DFT results

* AlCo5IrMo in Amm2, orthorhombic: DFT (r2SCAN) lattice constant a 4.100 Å, lattice constant b 5.104 Å, lattice constant c 8.888 Å, density 10.89 g/cm³, mean distance to the nearest neighbour 2.471 Å, shortest distance from Mo to its first shell of neighbours 2.450 Å
* Hf3CN2 in C2/m, monoclinic: DFT (r2SCAN) lattice constant a 16.71 Å, lattice constant b 3.224 Å, lattice constant c 5.586 Å, density 13.47 g/cm³, mean distance to the nearest neighbour 2.257 Å
* MnFe5GeGa in Amm2, +1.5% uniaxial strain along [010]: DFT (PBEsol) lattice constant a 4.083 Å, lattice constant b 5.156 Å, lattice constant c 8.734 Å, density 8.606 g/cm³, mean distance to the nearest neighbour 2.455 Å, shortest distance from Fe to its first shell of neighbours 2.425 Å
* ZnHg4SeTe4 in R3m, rhombohedral, +1% [0001] uniaxial strain: DFT (r2SCAN) lattice constant a 4.519 Å, lattice constant c 56.11 Å, density 7.314 g/cm³, mean distance to the nearest neighbour 2.743 Å, shortest distance from Hg to its first shell of neighbours 2.675 Å, longest distance from Hg to its first shell of neighbours 2.852 Å
* TiAu4 in I4/m: DFT (r2SCAN) lattice constant a 6.533 Å, lattice constant c 3.972 Å, density 16.37 g/cm³, mean distance to the nearest neighbour 2.807 Å, shortest distance from Au to its first shell of neighbours 2.798 Å, longest distance from Au to its first shell of neighbours 3.034 Å [experimental value: a = 6.46, c = 3.975 Å (D1a)]
* Ru3W in Imm2, orthorhombic, -1.5% [001] uniaxial strain: DFT (r2SCAN) lattice constant a 2.761 Å, lattice constant b 8.711 Å, lattice constant c 4.670 Å, density 14.40 g/cm³, mean distance to the nearest neighbour 2.670 Å, shortest distance from Ru to its first shell of neighbours 2.666 Å
* CdPb4Te5 in I4/mmm, tetragonal, (001) biaxial strain, ε = +2%: hybrid DFT (HSE06) lattice constant a 4.658 Å, lattice constant c 31.85 Å, density 7.590 g/cm³, mean distance to the nearest neighbour 3.084 Å, shortest distance from Cd to its first shell of neighbours 2.964 Å, longest distance from Cd to its first shell of neighbours 3.294 Å
* PbCdCs2O4 in P2/m, monoclinic: DFT (r2SCAN) lattice constant a 6.092 Å, lattice constant b 3.546 Å, lattice constant c 7.024 Å, density 7.426 g/cm³, mean distance to the nearest neighbour 2.440 Å